Computed values

Task: estimate the LAK on r2SCAN geometries result for an O atom (bonded to 2 Ga; 2.83 Å from the defect) at interstitial H (charge -1; as H on metal; nearest metals Ga at 1.5 Å, Ga at 2.5 Å, Ga at 2.6 Å, Zn at 3.2 Å and Ga at 3.4 Å) in amorphous InGaZnO4 of low density (5.53 g/cm³) (remark: such values missed their lab check; a learned potential made the glass; usually not the lowest form at this charge; includes a lasting rearrangement of the glass).
Answer: ¹⁷O quadrupole coupling C_Q (eQV_zz/h) -6.26 MHz